Within DD-r2SCAN, the O–O complex (Oᵢ–Oᵢ) in C-type Y₂O₃ (in its lowest form at each charge) (remark: not checked against measurements) is found to have a lowest principal elastic dipole moment at charge 0 (positive sign: defect expands the lattice) of 4.9 eV, a middle principal value of the elastic dipole tensor P_ij at q = 0 (positive = expands the crystal) of 16.5 eV and an elastic dipole tensor, max. principal value (q = 0, > 0 for expansion) of 20.3 eV.

Ti-site Er (Er(Ti)) in anatase (TiO₂) was studied in DD-RSH-CAM (remark: this charge state isn't settled), where its nearest-neighbor Er-O distance (charge state +3) equals 2.04 Å, its off-center displacement of Er (charge state +3) equals 0.56 Å, its nearest-neighbor Er-O distance (charge state +1) equals 2.12 Å, its off-center displacement of Er (charge state +1) equals 0.09 Å, its nearest-neighbor Er-O distance (charge state 0) equals 2.13 Å and its off-center displacement of Er (charge state 0) equals 0.03 Å.

Rh-site Ni (Ni(Rh)) in RhSi (space group No. 62) was studied in RPBE (remark: not checked against measurements), where its formation energy relative to the most stable Ni site in the extreme Rh-rich limit, where a native defect has zero formation energy equals 1.22 eV, its formation energy relative to the most stable Ni site in the extreme Si-rich limit, where a native defect has zero formation energy equals 0.00 eV and its relative formation energy of Ni (most stable site = 0) at chemical potentials midway between the two limits equals 0.00 eV.

Reacted SiH(NMe2)3 (split into C6H18N3Si (on O and Zn) and H (on Ga)) on bare a-InGaZnO₄ surface (coverage 0.86 per nm²) was studied in r2SCAN on r2SCAN+rVV10 geometries (remark: one small patch, and a learned potential made the glass; other products may be lower), where its vacuum level (VL) shift due to the adsorbate, referenced to the adsorbate-free surface equals -1.31 eV.

Within RPBE//rev-vdW-DF2, the surface reaction SiOC(CH₃)(CHC(CH₃)(O))(ads) → acac(ads) + Si(ads) on Ir(211) (acac: acetylacetonate) (remark: a much lower path may exist; an earlier saddle may be higher; no saddle, and the path may rise further) is found to have a peak energy of the proposed reaction pathway with respect to the adsorbed reactant of 1.28 eV.

H at the (20-21)[1-210] symmetric tilt grain boundary in hcp Ru (interstitial, 1.39 solute atoms per nm²) was studied in LAK + Landauer transport (remark: the same calculation in r2SCAN missed its lab check on pure metals' clean boundaries; may not be converged), where its increase in resistance-area product over the clean boundary equals 0.008 fΩ m², its RA product equals 0.474 fΩ m², its mean electron reflection probability equals 41.7 % and its area-normalized Landauer conductance equals 0.8779 ×10¹⁵ S/m².

Within ωB97M(2)//PBE0-D3(BJ), the gas-phase reaction Cd(OEt)2 → Cd(OH)(OEt) + C2H4 (remark: not checked against measurements) is found to have a one-step enthalpic barrier at 298 K of 244.1 kJ/mol.

Within r2SCAN on HSE06 geometries, Co on Hf's site in monoclinic HfO2 (space group P21/c) (charge +1, spin 1, about C1 symmetry, nucleus: Hf with 7 O at 2.03 to 2.24 Å, 3.11 Å from the atom with the most spin) (remark: a lower, rearranged state exists; the ground state is unsure) is found to have an integrated spin magnetization in the atom's Voronoi volume of 0.000 electrons.

Within r²SCAN, N_O accompanied by added F near the interface of an a-SiO₂ layer on a-InGaZnO₄ (model #2) (6.4 Å into the amorphous InGaZnO4 from interface 1) (remark: one site in one model; the glass itself may hold the carrier; a nearby site is lower; a lower state of another sort isn't counted; includes a wider rearrangement of the stack; an unsure charge correction; the same calculation in HSE06 missed its lab check) is found to have a Fermi level above the amorphous InGaZnO₄ VBM at which charge states +4 and +3 have equal formation energy of 0.32 eV.

(Y, Ta) co-doped monoclinic HfO₂ (P21/c) with 6.25% Y and 6.25% Ta on the cation sites (clamped to the polar phase's (001) plane at 0% biaxial strain, in its own lowest orientation, one quasi-random Hf28Y2Ta2O64 cell) was studied in r2SCAN+rVV10, where its effective coordination number (ECN) of Y equals 6.7, its mean interatomic distance from Y to its bonded neighbors equals 2.244 Å, its effective coordination number (ECN) of Hf equals 6.7, its mean interatomic distance from Hf to its bonded neighbors equals 2.126 Å, its effective coordination number (ECN) of Ta equals 6.6 and its mean interatomic distance from Ta to its bonded neighbors equals 2.043 Å.

Ni(CO)₂ dissociation into Ni(CO) and CO on the Ni-terminated (100) surface of δ-Ni₂Si (lattice axes b < a < c) was studied in r2SCAN+rVV10//rev-vdW-DF2 (remark: the same calculation in rev-vdW-DF2 missed its lab check), where its E_a from the adsorbed reactant equals 0.14 eV.

Within rev-vdW-DF2//r2SCAN+rVV10, β-Si3N4(0001) with 6.0 NH2 and 6.0 NH per nm², after adsorbing 5.3 HCl per nm² (1.50 nm² cell) is found to have a change in vacuum level on surface modification, aligned to the potential in the slab interior of 1.40 eV.

Fe⁺ production from gas-phase FeCl⁺ by loss of atomic chlorine was studied in ωB97M-V//ωB97X-D3(BJ) (remark: not checked against measurements; a ground state's spin is unsure), where its D(0 K) equals 3.59 eV.

Within B2GP-PLYP-D3(BJ)//ωB97X-D3(BJ), dissociative electron attachment to gas-phase NbF₅(C₂H₄) yielding F⁻ and NbF₄(C₂H₄) (remark: not checked against measurements) is found to have a thermodynamic threshold energy at 0 K of 1.86 eV.

The ligand transfer F* + SiCl(CH3)3 → Cl* + SiF(CH3)3, which hands Cl to a top Hf atom (originally bonded to 6 F) on (100) facet of HfF₄ (1.52 nm² cell) was studied in transition-state theory on r2SCAN+rVV10 (remark: this method missed its lab check on barriers), where its log10 of the kinetic constant in s⁻¹ for the adsorbed molecule passing over the barrier at 150 °C equals 0.7, its log10 of the kinetic constant in s⁻¹ for the adsorbed molecule passing over the barrier at 250 °C equals 3.0 and its log10 of the kinetic constant in s⁻¹ for the adsorbed molecule passing over the barrier at 350 °C equals 4.5.

Within RPBE//rev-vdW-DF2, the reaction WCp2* → W(Cp)* + (Cp)* on W(110) (remark: this method puts whole depositions too far uphill) is found to have a reaction energy relative to isolated adsorbed species, without coadsorbate interactions of -0.30 eV.